First-principles data

| Formula | System | Method | Remark | Segregation energy from a substitutional site in bulk Mo (negative if bound) (most stable site) [eV] |
|---|---|---|---|---|
| Pd solute at the Σ5(310)[001] STGB in bcc Mo | one impurity atom per 0.78 nm² | DFT (PBEsol) | the same calculation in r2SCAN missed its lab check | -0.77 |